Computed values

Calculations on TaSe5 (Cmcm, #63) with r2SCAN+D4, for the best-conducting or the mean polarisation (remark: above a zero of ε1 at 2.18 eV that is too damped to count) yield a lowest plasmon energy ħω_p (highest-conductivity or averaged polarization) of 19.77 eV.
With r2SCAN+rVV10, for the best-conducting or the mean polarisation, we obtain for Ni3CuBe2 (P4/mmm, #123) (remark: above a zero of ε1 at 4.52 eV that is too damped to count) a lowest plasmon energy ħω_p (highest-conductivity or averaged polarization) of 16.57 eV.
Calculations on Cu2Sn (P4/nmm, #129) with r2SCAN, for the best-conducting or the mean polarisation yield a lowest plasmon energy ħω_p (highest-conductivity or averaged polarization) of 14.27 eV.
Calculations on Ta2BS (P63/mmc, #194) with r2SCAN, for the best-conducting or the mean polarisation (remark: above a zero of ε1 at 1.00 eV that is too damped to count) yield a lowest plasmon energy ħω_p (highest-conductivity or averaged polarization) of 22.40 eV.
Calculations on Sc4C2As (Cmcm) (wavelength: 633, thickness: 10) with PBEsol, for the best-conducting or the mean polarisation (remark: above a zero of ε1 at 0.51 eV that is too damped to count) yield a lowest plasmon energy ħω_p (highest-conductivity or averaged polarization) of 16.87 eV.
Calculations on Ti3MoAl2 (P-3m1, #164) with r2SCAN, for the best-conducting or the mean polarisation (remark: above a zero of ε1 at 0.19 eV that is too damped to count) yield a lowest plasmon energy ħω_p (highest-conductivity or averaged polarization) of 17.25 eV.
With r2SCAN, for the best-conducting or the mean polarisation, we obtain for Sr2PtZn3 (Fmmm, #69) a lowest plasmon energy ħω_p (highest-conductivity or averaged polarization) of 6.83 eV.
With r2SCAN, for the best-conducting or the mean polarisation, we obtain for Ti3Ge (I-4, #82) (remark: above a zero of ε1 at 0.11 eV that is too damped to count) a lowest plasmon energy ħω_p (highest-conductivity or averaged polarization) of 17.89 eV.
Calculations on ScNb3C4 (Cmmm, #65) with r2SCAN, for the best-conducting or the mean polarisation (remark: above a zero of ε1 at 1.59 eV that is too damped to count) yield a lowest plasmon energy ħω_p (highest-conductivity or averaged polarization) of 22.42 eV.
With r2SCAN, for the best-conducting or the mean polarisation, we obtain for Sc3Te4 (R3m, #160) (remark: above a zero of ε1 at 0.70 eV that is too damped to count) a lowest plasmon energy ħω_p (highest-conductivity or averaged polarization) of 16.62 eV.
Calculations on ScZr (P-6m2) with r2SCAN, for the best-conducting or the mean polarisation (remark: above a zero of ε1 at 0.48 eV that is too damped to count) yield a lowest plasmon energy ħω_p (highest-conductivity or averaged polarization) of 8.48 eV.
Calculations on Pd2Al13 (P-1, #2) with r2SCAN, for the best-conducting or the mean polarisation yield a lowest plasmon energy ħω_p (highest-conductivity or averaged polarization) of 16.30 eV.